Relaxed structures from a DFT study of one triplet O2 molecule in amorphous Y2O3

They can include metastable forms, forms that only their symmetry keeps from distorting, and reference structures, such as a clean host or a free molecule. Many lattices were held, and may come from another functional. Learned potentials proposed many of the starting structures, and made any amorphous part.

A cell of the film with one added O2 (65 O and 42 Y atoms, net moment 2 μB), relaxed in r2SCAN+rVV10:
107
Lattice="11.5932 -0.1569 -0.0326 -0.1569 11.7112 -0.0933 -0.0327 -0.0933 11.6303" pbc="T T T"
Y 3.55 4.767 0.193
O 8.399 5.672 0.315
O 4.174 0.885 0.377
O 3.041 9.291 0.647
O 6.298 10.697 0.559
O 0.849 0.303 0.746
Y 10.042 7.106 0.68
O 5.566 7.795 0.799
O 8.764 8.898 0.967
Y 10.55 1.746 1.084
O 0.214 8.763 1.172
Y 7.331 3.948 1.389
Y 2.443 1.91 1.499
O 2.514 6.445 1.519
O 6.719 1.742 1.846
Y 1.69 10.478 1.944
O 3.582 3.641 2.049
O 9.277 3.193 2.141
O 10.871 5.827 2.085
Y 3.933 7.994 2.207
Y 7.032 8.572 2.339
Y 5.313 0.021 2.382
Y 9.999 10.095 2.559
O 0.485 2.617 2.686
O 9.737 0.553 2.906
Y 0.785 7.264 2.891
O 3.214 0.294 3.039
O 5.27 9.539 3.336
Y 10.748 4.211 3.479
O 0.294 10.958 3.531
Y 7.961 1.917 3.735
O 7.066 3.968 3.669
Y 3.107 4.858 3.701
O 7.389 6.951 3.667
O 2.268 8.842 3.665
O 10.766 8.294 3.84
O 8.281 9.665 3.764
O 4.355 6.654 3.9
O 6.154 0.535 4.314
O 1.166 5.581 4.326
Y 11.421 1.068 4.367
Y 6.119 5.539 4.902
O 9.881 2.683 5.045
Y 9.039 7.498 5.059
O 10.239 5.569 5.199
Y 6.703 10.379 5.151
Y 3.54 0.242 5.348
O 4.272 4.213 5.33
Y 0.476 9.575 5.342
Y 3.86 8.342 5.405
O 1.745 1.736 5.592
O 10.806 11.181 5.946
O 7.067 2.862 6.037
O 4.743 10.25 6.232
O 7.751 5.896 6.395
Y 0.54 6.251 6.386
O 1.961 10.773 6.432
O 7.927 8.875 6.505
Y 9.207 4.254 6.622
O 2.09 7.97 6.64
O 5.054 7.072 6.676
O 10.789 8.073 6.697
O 7.689 -0.048 6.806
O 6.167 2.723 6.909
Y 3.104 3.238 6.903
O 4.081 1.236 7.191
Y 9.243 10.527 7.344
Y 0.855 0.716 7.47
O 1.937 5.076 7.494
Y 6.929 7.418 7.851
Y 5.824 0.118 8.056
O 10.77 5.131 8.085
Y 3.701 6.181 8.398
Y 2.503 9.671 8.352
O 1.664 2.433 8.472
O 8.391 3.45 8.542
O 10.62 0.308 8.668
O 4.097 3.955 8.728
Y 10.513 7.556 8.844
O 5.822 5.958 9.107
O 1.557 11.515 9.19
O 4.202 10.854 9.283
Y 6.167 3.765 9.382
O 8.536 6.684 9.398
O 9.64 9.496 9.372
Y 0.986 4.16 9.521
Y 9.126 1.564 9.63
O 5.417 1.749 9.564
O 3.437 8.093 9.624
O 0.721 8.935 9.606
O 7.495 0.016 9.664
Y 3.257 1.368 9.831
O 6.573 8.668 9.854
Y 9.428 4.702 10.106
O 2.368 5.711 10.267
Y 11.387 10.784 10.307
O 10.71 2.953 10.582
O 11.168 6.29 10.627
Y 8.064 10.053 10.807
Y 6.713 6.646 10.931
Y 4.737 9.453 10.856
O 7.741 2.783 11.032
Y 1.677 7.616 11.1
O 2.296 2.953 11.181
O 9.688 0.062 11.394
Y 6.341 1.033 11.383
O 5.685 4.629 11.515

A cell of the film with one added O2 (65 O and 42 Y atoms, net moment 2 μB), relaxed in r2SCAN+rVV10:
107
Lattice="11.5932 -0.1569 -0.0326 -0.1569 11.7112 -0.0933 -0.0327 -0.0933 11.6303" pbc="T T T"
Y 3.514 4.804 0.173
O 8.404 5.626 0.229
O 4.153 0.932 0.378
O 6.266 10.748 0.517
Y 10.031 7.058 0.623
O 3.028 9.326 0.615
O 0.834 0.336 0.727
O 5.557 7.792 0.791
O 8.703 8.824 0.976
Y 10.524 1.728 1.088
Y 7.388 3.903 1.208
O 0.158 8.779 1.163
Y 2.426 1.944 1.516
O 2.488 6.521 1.459
O 6.686 1.848 1.843
Y 1.662 10.488 1.906
O 10.874 5.792 2.045
O 3.411 3.763 2.052
O 9.205 3.197 2.233
Y 3.912 8.031 2.182
Y 5.342 -0.018 2.375
Y 7.031 8.369 2.407
Y 9.985 10.003 2.569
O 0.46 2.575 2.659
O 9.749 0.488 2.885
Y 0.77 7.257 2.852
O 3.218 0.23 3.01
O 5.313 9.497 3.333
Y 10.797 4.195 3.483
O 0.287 10.89 3.517
O 5.365 3.2 3.7
O 7.45 6.706 3.668
O 2.27 8.821 3.658
Y 8.078 1.872 3.807
Y 3.149 4.945 3.786
O 8.292 9.477 3.79
O 4.442 6.692 3.855
O 10.785 8.246 3.856
O 4.536 2.353 4.085
O 6.388 0.436 4.184
Y 11.471 1.019 4.339
O 1.17 5.586 4.305
O 7.413 3.704 4.93
O 10.029 2.578 5.03
Y 6.138 5.585 5.142
Y 9.06 7.468 5.098
Y 6.739 10.34 5.138
O 10.22 5.501 5.18
Y 3.52 0.245 5.343
Y 0.492 9.539 5.34
Y 3.873 8.367 5.381
O 1.76 1.719 5.592
O 4.166 4.573 5.629
O 10.817 11.144 5.946
O 4.757 10.284 6.19
Y 9.001 4.145 6.429
Y 0.483 6.195 6.399
O 1.963 10.764 6.434
O 7.817 6.052 6.504
O 7.975 8.93 6.529
O 5.139 7.173 6.652
O 2.147 7.919 6.66
O 10.831 8.02 6.677
O 7.687 0.01 6.767
Y 3.088 3.221 6.936
O 4.246 1.333 7.032
Y 9.228 10.592 7.349
Y 0.838 0.717 7.462
O 1.862 5.045 7.541
Y 6.953 7.527 7.9
Y 5.814 0.14 8.014
O 10.721 5.159 8.095
Y 3.68 6.186 8.314
Y 2.493 9.664 8.347
O 1.672 2.411 8.49
O 8.274 3.427 8.453
O 10.615 0.352 8.663
O 4.066 3.978 8.75
Y 10.522 7.596 8.827
O 5.825 5.983 9.077
O 1.545 11.519 9.18
O 4.186 10.872 9.261
Y 6.11 3.787 9.37
O 9.635 9.541 9.364
O 5.381 1.755 9.541
Y 0.972 4.173 9.513
O 8.546 6.791 9.457
Y 9.095 1.581 9.604
O 3.445 8.091 9.595
O 0.715 8.962 9.594
O 7.483 0.021 9.65
Y 3.223 1.362 9.879
Y 9.422 4.746 9.914
O 6.562 8.702 9.874
O 2.363 5.729 10.234
Y 11.373 10.806 10.294
O 10.64 2.986 10.561
O 11.195 6.31 10.587
Y 4.722 9.464 10.83
Y 8.057 10.062 10.829
Y 6.704 6.661 10.915
O 7.707 2.768 10.996
Y 1.671 7.619 11.073
O 2.268 2.968 11.191
O 9.669 0.08 11.382
Y 6.289 1.034 11.36
O 5.669 4.629 11.506

A cell of the film with one added O2 (65 O and 42 Y atoms, net moment 2 μB), relaxed in r2SCAN+rVV10:
107
Lattice="11.5932 -0.1569 -0.0326 -0.1569 11.7112 -0.0933 -0.0327 -0.0933 11.6303" pbc="T T T"
Y 3.591 4.84 0.164
O 8.43 5.627 0.22
O 4.13 0.912 0.439
O 6.254 10.805 0.493
Y 10.024 7.056 0.638
O 2.987 9.37 0.606
O 0.88 0.393 0.679
O 5.535 7.82 0.785
O 8.635 8.786 0.961
Y 10.491 1.738 1.062
O 0.124 8.874 1.103
Y 7.392 3.928 1.21
O 2.566 6.53 1.517
Y 2.456 2.05 1.618
O 6.651 1.901 1.859
Y 1.652 10.594 1.877
O 3.674 3.779 2.032
O 10.951 5.795 2.028
O 9.21 3.233 2.232
Y 3.914 8.179 2.196
Y 5.345 0.049 2.371
Y 7.003 8.322 2.44
Y 9.926 10.024 2.514
O 0.396 2.538 2.581
Y 0.759 7.367 2.827
O 9.683 0.488 2.883
O 3.224 0.316 3.043
O 5.329 9.598 3.295
Y 10.828 4.194 3.464
O 0.235 10.903 3.472
Y 3.203 5.174 3.571
O 7.546 6.644 3.626
O 2.281 8.899 3.704
Y 7.993 1.914 3.805
O 4.603 6.845 3.826
O 10.74 8.282 3.807
O 8.26 9.478 3.77
O 6.275 0.499 4.25
O 2.23 3.224 4.219
O 1.274 5.875 4.3
Y 11.364 0.99 4.355
O 7.378 3.712 4.89
O 9.959 2.561 5.018
O 1.225 3.315 5.068
Y 6.176 5.557 5.083
Y 9.09 7.442 5.091
Y 6.749 10.376 5.124
O 10.271 5.465 5.179
Y 3.58 0.085 5.316
O 4.235 4.427 5.301
Y 0.444 9.575 5.3
Y 3.875 8.32 5.44
O 1.675 1.316 5.672
O 10.78 11.115 5.967
O 4.801 10.204 6.22
Y 8.989 4.124 6.392
Y 0.55 6.155 6.397
O 7.839 6.038 6.481
O 7.989 8.906 6.504
O 1.982 10.628 6.475
O 5.151 7.066 6.634
O 10.896 7.986 6.649
O 7.678 -0.007 6.805
O 4.352 1.318 6.83
Y 3.161 3.185 6.799
O 2.29 7.772 6.839
Y 9.2 10.554 7.381
O 1.911 4.957 7.519
Y 0.834 0.615 7.564
Y 6.955 7.5 7.884
Y 5.79 0.176 8.016
O 10.776 5.135 8.12
Y 3.672 6.216 8.286
O 8.294 3.406 8.437
O 4.291 4.079 8.35
Y 2.486 9.593 8.391
O 1.812 2.334 8.478
O 10.6 0.286 8.713
Y 10.525 7.546 8.806
O 5.816 6.04 9.125
Y 6.146 3.824 9.3
O 4.17 10.882 9.263
O 1.516 11.424 9.26
O 8.54 6.738 9.412
O 9.609 9.482 9.381
Y 1.022 4.108 9.474
Y 9.097 1.571 9.595
O 5.269 1.813 9.559
O 0.703 8.888 9.591
O 7.453 0.067 9.668
O 3.451 8.08 9.671
Y 9.459 4.725 9.923
O 6.561 8.721 9.853
Y 3.161 1.236 10.027
O 2.385 5.687 10.208
Y 11.344 10.709 10.364
O 10.678 2.946 10.531
O 11.184 6.307 10.608
Y 4.729 9.478 10.842
Y 8.024 10.076 10.838
Y 6.734 6.694 10.919
O 7.76 2.755 11.011
Y 1.675 7.591 11.071
O 2.329 3.002 11.22
O 9.671 0.015 11.42
Y 6.267 1.091 11.354
O 5.713 4.628 11.449

A cell of the film with one added O2 (65 O and 42 Y atoms, net moment 2 μB), relaxed in r2SCAN+rVV10:
107
Lattice="11.5932 -0.1569 -0.0326 -0.1569 11.7112 -0.0933 -0.0327 -0.0933 11.6303" pbc="T T T"
Y 3.54 4.831 0.109
O 8.386 5.657 0.218
O 4.125 0.924 0.399
O 6.252 10.772 0.534
Y 10.002 7.075 0.647
O 2.984 9.319 0.625
O 0.834 0.372 0.738
O 5.53 7.808 0.793
O 8.683 8.855 0.969
Y 10.516 1.754 1.087
Y 7.357 3.937 1.202
O 0.145 8.794 1.155
O 2.512 6.476 1.527
Y 2.469 1.993 1.568
O 6.625 1.906 1.866
Y 1.64 10.524 1.904
O 3.658 3.784 1.965
O 10.882 5.796 2.033
O 9.183 3.226 2.209
Y 3.896 8.076 2.201
Y 5.325 0.02 2.396
Y 7.012 8.415 2.393
Y 9.948 10.042 2.551
O 0.438 2.601 2.665
O 9.702 0.513 2.874
Y 0.745 7.283 2.86
O 3.223 0.18 3.022
O 5.302 9.531 3.333
Y 10.77 4.207 3.471
O 0.248 10.914 3.514
Y 3.135 5.004 3.624
O 7.481 6.737 3.615
O 2.239 8.825 3.698
Y 7.988 1.918 3.786
O 10.746 8.266 3.831
O 8.264 9.524 3.786
O 4.448 6.736 3.861
O 2.85 2.663 4.03
O 6.303 0.488 4.24
O 1.169 5.604 4.288
Y 11.385 1.027 4.356
O 4.076 2.494 4.497
O 7.338 3.745 4.854
O 9.958 2.6 5.015
Y 6.164 5.62 5.062
Y 9.05 7.491 5.09
Y 6.71 10.372 5.141
O 10.202 5.51 5.177
Y 0.434 9.569 5.325
Y 3.501 0.199 5.367
Y 3.833 8.356 5.411
O 4.217 4.531 5.504
O 1.611 1.623 5.684
O 10.76 11.142 5.959
O 4.735 10.265 6.207
Y 8.942 4.151 6.385
Y 0.471 6.184 6.393
O 7.795 6.072 6.469
O 7.947 8.938 6.52
O 1.928 10.702 6.457
O 5.105 7.116 6.629
O 10.83 8.019 6.664
O 7.642 0.015 6.802
O 2.192 7.838 6.765
Y 3.055 3.193 6.883
O 4.125 1.262 7.12
Y 9.179 10.595 7.374
Y 0.802 0.676 7.511
O 1.862 4.998 7.479
Y 6.914 7.525 7.882
Y 5.776 0.144 8.05
O 10.738 5.172 8.11
Y 3.628 6.218 8.299
O 8.257 3.441 8.432
Y 2.469 9.649 8.379
O 1.673 2.396 8.495
O 4.087 4.013 8.621
O 10.578 0.338 8.692
Y 10.494 7.595 8.82
O 5.774 6.024 9.079
O 1.515 11.497 9.225
Y 6.096 3.816 9.325
O 4.159 10.873 9.289
O 8.503 6.775 9.403
O 9.603 9.534 9.378
Y 0.946 4.154 9.49
Y 9.07 1.6 9.608
O 5.344 1.788 9.562
O 3.423 8.095 9.639
O 0.685 8.95 9.606
O 7.451 0.052 9.671
Y 3.191 1.34 9.895
Y 9.406 4.762 9.915
O 6.539 8.729 9.866
O 2.311 5.734 10.204
Y 11.34 10.793 10.331
O 10.634 2.995 10.543
O 11.142 6.337 10.6
Y 8.025 10.089 10.834
Y 6.686 6.688 10.899
Y 4.7 9.477 10.858
O 7.702 2.784 10.998
Y 1.633 7.625 11.082
O 2.275 2.989 11.206
O 9.655 0.086 11.4
Y 6.26 1.071 11.38
O 5.679 4.651 11.443

A cell of the film with one added O2 (65 O and 42 Y atoms, net moment 2 μB), relaxed in r2SCAN+rVV10:
107
Lattice="11.6058 -0.071 -0.1153 -0.0698 11.7476 0.0188 -0.1129 0.0181 11.4918" pbc="T T T"
O 4.984 6.922 0.042
O 4.037 0.738 0.113
O 0.975 6.492 0.118
O 1.275 11.403 0.052
O 7.691 8.846 0.156
O 4.177 9.528 0.154
O 1.549 2.552 0.273
O 7.56 2.78 0.313
Y 9.087 7.121 0.36
O 10.066 11.446 0.353
Y 0.056 4.321 0.471
Y 2.848 7.731 0.492
O 7.111 11.667 0.535
Y 11.491 9.837 0.841
Y 8.936 1.294 1.277
Y 3.494 4.329 1.607
O 10.089 5.245 1.599
Y 5.124 11.005 1.553
Y 2.102 0.886 1.705
Y 7.769 4.454 1.819
O 1.478 8.694 1.902
O 10.156 8.389 2.038
Y 5.737 7.122 2.096
O 3.509 6.588 2.214
O 7.838 6.788 2.231
O 5.601 4.693 2.27
O 1.311 4.779 2.358
Y 8.317 9.667 2.402
O 6.088 9.249 2.52
Y 0.142 6.765 2.618
O 3.302 2.526 2.868
O 8.414 2.626 2.925
O 0.467 11.241 2.873
O 3.315 11.281 2.877
O 9.017 11.653 3.204
O 11.325 2.428 3.265
O 5.98 0.049 3.529
Y 1.853 9.794 3.823
Y 1.609 3.392 4.111
Y 11.014 0.554 4.284
Y 9.826 3.753 4.252
O 7.803 4.701 4.269
O 1.279 7.56 4.323
O 5.705 6.721 4.446
Y 8.343 6.807 4.412
Y 3.388 6.93 4.368
Y 4.116 0.945 4.468
Y 7.625 1.149 4.464
Y 5.621 4.4 4.53
O 8.078 9.064 4.546
O 10.484 6.085 4.565
O 3.774 9.064 4.608
Y 5.846 9.826 4.662
O 3.252 4.754 4.793
O 1.941 1.316 5.004
O 5.777 2.303 5.341
O 9.437 1.978 5.432
Y 0.066 7.509 6.128
O 0.812 3.741 6.244
O 1.329 9.566 6.236
O 4.44 11.303 6.155
O 7.633 11.468 6.353
O 11.27 0.298 6.528
O 8.013 7.008 6.552
O 3.502 7.092 6.636
O 5.89 9.032 6.67
O 5.151 4.736 6.75
Y 5.865 6.818 6.891
Y 8.299 9.099 6.889
Y 3.469 9.294 6.867
Y 2.762 5.019 6.95
Y 1.455 1.693 7.103
O 10.458 8.656 7.391
Y 9.214 0.995 7.492
Y 5.373 2.745 7.546
O 0.702 6.211 7.747
O 3.207 3.046 7.842
Y 5.931 11.147 7.899
Y 11.162 4.218 7.996
Y 0.179 10.422 8.023
O 9.38 3.049 8.161
O 1.702 0.311 8.841
O 7.332 9.597 8.848
O 4.376 9.818 8.863
O 4.709 1.059 8.964
O 5.885 6.851 9.008
O 10.192 11.469 9.039
O 0.711 2.798 9.089
O 7.533 0.635 9.173
O 3.257 5.822 9.233
O 6.464 3.436 9.287
O 2.813 6.943 9.644
O 1.417 9.128 9.622
Y 0.025 7.324 9.71
O 10.45 5.248 9.903
Y 2.87 2.369 10.005
Y 8.604 3.748 10.086
Y 5.758 8.596 10.235
Y 2.952 10.848 10.203
Y 5.619 5.227 10.347
Y 11.461 1.046 10.388
Y 8.531 10.576 10.373
Y 6.089 1.524 10.658
O 10.279 8.618 10.672
O 4.034 3.836 11.064
O 7.637 5.471 11.195
O 10.13 2.574 11.311

A cell of the film with one added O2 (65 O and 42 Y atoms, net moment 2 μB), relaxed in r2SCAN+rVV10:
107
Lattice="11.6058 -0.071 -0.1153 -0.0698 11.7476 0.0188 -0.1129 0.0181 11.4918" pbc="T T T"
O 4.028 9.472 0.05
O 1.169 11.271 0.033
O 3.966 0.648 0.082
O 5.001 6.822 0.061
O 7.621 8.821 0.079
O 1.34 2.421 0.172
Y 9.089 7.125 0.187
O 9.926 11.427 0.308
O 7.48 2.793 0.415
Y 2.909 7.622 0.471
O 6.957 11.633 0.51
Y 11.362 9.813 0.891
Y 8.768 1.224 1.249
Y 11.402 3.47 1.332
O 10.207 5.376 1.259
Y 4.969 10.949 1.515
Y 1.976 0.833 1.737
O 1.264 8.407 1.72
Y 7.974 4.506 1.808
Y 3.648 4.254 1.894
O 10.016 8.398 2.023
Y 5.721 6.992 2.104
O 7.872 6.788 2.179
O 5.776 4.661 2.275
O 3.519 6.541 2.275
Y 8.145 9.598 2.303
O 5.948 9.153 2.431
O 9.473 2.922 2.613
O 1.216 4.804 2.578
Y -0.048 6.732 2.667
O 3.24 2.308 2.882
O 0.344 11.035 2.936
O 3.193 11.179 2.918
O 0.418 2.069 3.112
O 8.855 11.687 3.144
O 5.839 11.66 3.529
Y 1.819 9.576 3.725
Y 10.84 0.523 4.09
O 7.921 4.646 4.116
Y 1.772 3.407 4.32
O 3.61 4.557 4.343
O 1.271 7.415 4.289
Y 8.207 6.849 4.379
Y 4.093 0.893 4.531
Y 5.792 4.288 4.54
O 10.352 6.208 4.499
Y 3.346 6.704 4.501
O 5.741 6.748 4.478
O 7.977 9.084 4.504
Y 9.843 3.826 4.617
Y 5.656 9.632 4.613
Y 7.488 0.85 4.652
O 3.653 8.872 4.651
O 9.212 1.92 5.423
O 5.812 2.159 5.377
O 2.562 1.915 5.745
O 0.149 3.676 5.948
Y -0.027 7.593 5.992
O 1.188 9.616 5.953
O 4.379 11.127 6.109
O 11.217 0.402 6.304
O 7.634 11.382 6.439
O 5.824 4.715 6.606
O 7.996 7.061 6.558
O 3.452 7.028 6.744
O 5.868 9.009 6.666
O 8.971 4.347 6.915
Y 5.812 6.816 6.922
Y 8.234 9.162 6.886
Y 3.281 9.261 6.924
Y 1.067 1.981 7.203
O 10.436 8.707 7.378
Y 9.163 1.018 7.566
Y 5.376 2.923 7.619
O 0.677 6.415 7.623
O 8.433 5.142 7.765
Y 0.125 10.543 7.751
Y 5.811 11.14 7.87
Y 11.195 4.485 7.99
Y 2.781 5.819 8.465
O 10.32 2.533 8.648
O 1.488 3.719 8.618
O 7.222 9.483 8.837
O 4.565 1.215 8.91
O 4.057 4.101 8.852
O 1.562 9.354 8.871
O 4.342 9.889 8.86
O 10.076 11.325 8.904
O 1.466 0.688 8.954
O 5.126 6.73 8.981
O 7.45 0.578 9.164
O 6.754 3.338 9.265
Y 0.006 7.647 9.42
O 10.245 5.627 9.62
Y 2.88 2.56 10.07
Y 8.732 3.786 10.149
Y 2.808 10.925 10.11
Y 5.599 8.526 10.197
Y 11.302 0.973 10.35
O 1.838 6.679 10.271
Y 8.406 10.541 10.317
Y 5.55 5.026 10.382
Y 5.985 1.556 10.694
O 10.334 8.654 10.679
O 7.636 5.453 11.118
O 9.995 2.441 11.376
O 4.263 3.549 11.444

A cell of the film with one added O2 (65 O and 42 Y atoms, net moment 2 μB), relaxed in r2SCAN+rVV10:
107
Lattice="11.6058 -0.071 -0.1153 -0.0698 11.7476 0.0188 -0.1129 0.0181 11.4918" pbc="T T T"
O 4.407 3.538 0.014
O 4.96 6.91 0.048
O 4.178 9.56 0.017
O 7.653 8.966 0.061
O 3.939 0.695 0.159
Y 9.008 7.232 0.236
O 1.215 2.462 0.282
O 7.356 2.803 0.296
O 9.891 11.465 0.31
Y 2.868 7.744 0.429
O 7.051 -0.021 0.541
O 10.765 5.851 0.775
Y 11.408 9.894 0.796
Y 8.754 1.363 1.206
Y 11.36 3.702 1.269
Y 5.077 10.994 1.522
Y 2.126 0.904 1.589
Y 7.627 4.516 1.694
Y 3.323 4.57 1.834
O 1.291 8.59 1.797
O 9.99 8.564 1.912
O 7.836 6.717 2.083
Y 5.638 7.109 2.12
O 9.373 3.309 2.275
O 5.543 4.799 2.257
Y 8.213 9.82 2.268
O 3.455 6.826 2.363
O 6.064 9.228 2.42
O 0.458 11.346 2.633
O 1.101 4.94 2.74
Y 0.042 6.932 2.742
O 3.271 11.242 2.758
O 2.957 2.379 2.972
O 8.91 0.136 3.105
O 5.912 -0.018 3.517
O -0.004 2.533 3.484
Y 1.882 9.857 3.703
Y 10.907 0.589 4.075
O 7.796 4.582 4.079
O 3.458 4.766 4.227
O 10.268 6.206 4.285
Y 8.158 6.801 4.306
Y 9.878 3.841 4.373
O 8.034 9.053 4.406
Y 3.976 0.87 4.527
Y 1.715 3.536 4.528
Y 5.626 4.348 4.497
O 5.737 6.859 4.476
O 11.113 9.498 4.527
Y 3.329 6.894 4.615
O 3.72 9.062 4.597
Y 5.803 9.684 4.594
Y 7.409 0.983 4.71
O 1.197 7.596 4.66
O 10.171 10.115 5.098
O 9.259 1.977 5.287
O 5.721 2.276 5.319
O 2.151 11.24 5.406
O -0.004 4.392 5.935
O 2.914 2.324 6.053
Y 11.49 6.715 6.111
O 4.779 11.317 6.131
O 11.428 0.719 6.216
O 7.853 11.333 6.35
O 8.086 6.933 6.501
O 5.315 4.841 6.551
O 6.071 9.025 6.614
O 3.437 7.402 6.817
Y 8.487 9.008 6.821
Y 3.398 9.67 6.79
Y 5.905 6.864 6.904
Y 1.775 0.827 7.165
O 10.684 8.442 7.228
Y 9.549 0.801 7.257
Y 4.766 3.009 7.46
Y 6.134 11.019 7.802
Y 11.427 3.835 7.962
O 0.829 5.949 8.146
O 1.852 10.609 8.19
O 9.79 2.453 8.522
Y 2.906 6.448 8.663
O 7.48 9.416 8.791
O 4.528 9.919 8.815
O 0.999 2.199 8.864
O 3.565 4.355 8.865
O 10.182 11.197 8.939
O 3.922 1.333 8.97
O 5.226 6.802 8.972
Y 0.057 9.552 8.979
O 6.336 3.354 9.163
O 7.193 0.537 9.281
O 10.278 4.971 9.45
Y 8.546 3.657 9.938
O 1.76 8.1 9.857
Y 3.068 10.994 10.08
Y 2.714 2.862 10.218
Y 5.698 8.563 10.204
Y 11.207 1.114 10.253
Y 8.297 10.732 10.331
Y 5.447 5.05 10.359
Y 0.105 6.456 10.37
O 10.607 8.408 10.573
Y 5.785 1.661 10.661
O 7.616 5.48 11.041
O 0.993 11.233 11.012
O 9.947 2.52 11.292
O 1.989 5.655 11.298

A cell of the film (63 O and 42 Y atoms), relaxed in r2SCAN+rVV10:
105
Lattice="11.6058 -0.071 -0.1153 -0.0698 11.7476 0.0188 -0.1129 0.0181 11.4918" pbc="T T T"
O 4.407 3.559 0.012
O 4.2 9.578 0.017
O 4.989 6.924 0.061
O 7.67 8.968 0.066
O 3.92 0.724 0.156
Y 9.008 7.228 0.232
O 1.218 2.469 0.285
O 7.362 2.821 0.287
O 9.891 11.457 0.339
Y 2.891 7.755 0.425
O 7.03 0.01 0.459
O 10.761 5.845 0.777
Y 11.417 9.883 0.784
Y 8.74 1.361 1.201
Y 11.351 3.696 1.269
Y 5.089 11.02 1.517
Y 2.097 0.885 1.599
Y 7.631 4.521 1.703
Y 3.325 4.576 1.83
O 1.3 8.577 1.768
O 10.027 8.538 1.921
O 7.843 6.729 2.094
Y 5.644 7.128 2.139
O 9.375 3.296 2.287
O 5.548 4.81 2.261
Y 8.255 9.781 2.308
O 3.458 6.837 2.371
O 6.091 9.254 2.429
O 1.083 4.921 2.749
Y 0.045 6.929 2.73
O 3.267 11.235 2.74
O 0.424 11.268 2.695
O 2.948 2.372 2.966
O 8.871 0.127 3.107
O 5.899 0.02 3.508
O -0.016 2.469 3.53
Y 1.904 9.827 3.687
Y 10.845 0.525 4.091
O 7.8 4.569 4.09
O 3.448 4.772 4.223
O 10.279 6.188 4.286
Y 8.17 6.799 4.321
Y 9.887 3.822 4.392
O 8.106 9.057 4.438
Y 3.955 0.863 4.529
Y 1.711 3.525 4.517
Y 5.619 4.369 4.503
O 5.746 6.844 4.486
Y 3.321 6.901 4.619
O 1.166 7.684 4.635
O 3.761 9.057 4.587
Y 5.841 9.714 4.601
Y 7.386 1.025 4.709
O 9.254 1.972 5.328
O 5.687 2.294 5.335
O 2.157 11.204 5.396
O 0.011 4.377 5.953
O 2.848 2.281 6.057
Y 11.485 6.751 6.091
O 4.794 11.322 6.117
O 11.28 0.403 6.223
O 7.82 11.325 6.31
O 8.086 6.936 6.517
O 5.261 4.858 6.555
O 6.051 9.028 6.619
O 3.413 7.41 6.814
Y 8.478 9.028 6.784
Y 3.419 9.675 6.78
Y 5.904 6.867 6.909
Y 1.644 0.76 7.1
O 10.685 8.536 7.107
Y 9.454 0.801 7.317
Y 4.727 3.01 7.452
Y 6.128 11.042 7.807
Y 11.482 3.861 7.991
O 0.805 6.016 8.142
O 1.858 10.617 8.196
O 9.842 2.484 8.516
Y 2.901 6.449 8.661
O 1.024 2.156 8.848
O 7.477 9.44 8.784
O 4.537 9.929 8.819
O 3.507 4.332 8.865
Y 0.046 9.553 8.93
O 4.042 1.315 8.991
O 5.208 6.806 8.976
O 10.194 11.203 8.974
O 6.342 3.382 9.146
O 7.315 0.585 9.2
O 10.309 4.976 9.479
Y 8.564 3.668 9.93
O 1.765 8.125 9.86
Y 3.076 10.999 10.083
Y 2.749 2.792 10.233
Y 5.711 8.572 10.205
Y 11.219 1.119 10.257
Y 8.317 10.73 10.332
Y 5.454 5.056 10.366
Y 0.119 6.478 10.393
O 10.598 8.417 10.544
Y 5.822 1.661 10.616
O 7.625 5.487 11.04
O 1.014 11.269 11.061
O 9.944 2.513 11.294
O 1.998 5.691 11.321
